[r2SCAN+rVV10 shifted to the HSE06 gap] monoclinic potassium hexachlorohafnate(IV) (K2HfCl6) [P2_1/c]: onset of direct absorption at 1 per μm = 5.70 eV, calculated onset above band gap = 0.10 eV, onset of direct absorption at 10 per μm = 5.81 eV, direct absorption at 589 nm = 0.00 per μm, efficiency of an ideal solar cell 0.5 μm thick by direct absorption = 0.0 %
[r²SCAN] Ti3Nb [I4/mmm]: field gradient Vzz (Nb) = -9.89 ×10²¹ V/m², field gradient's asymmetry (Nb) = 0.00, quadrupole coupling size (Nb) = 76.5 MHz, highest NQR line (Nb) = 12.8 MHz